Simulation summary

When AgIn2SbTe2 (I-4m2) is calculated with GGA-PBEsol, the bulk modulus K is 44 GPa.

When rutile-type SiO₂(001) surface (9.4 Å film) is calculated with r2SCAN+D3(BJ), the conduction band minimum below the vacuum level is 3.60 eV. Experiment gives SiO2 (amorphous) an electron affinity of 0.9 eV (300 K, approximate).

When a neutral P vacancy (site 1 of 3) in La2Ir3NiP4 (P-4m2) (40-atom cell, from the pure elements) is calculated with GGA-PBEsol, the E_form is 2.46 eV.

We ran r2SCAN meta-GGA on the (11-20) surface of Sc4Ag2CuAl (R-3m) (11.8 Å film) and found that its mean nearest-neighbour (NN) spacing is 2.797 Å, its extent of the slab's atomic coordinates along the surface normal is 9.796 Å and its minimum nearest-neighbour distance is 2.668 Å.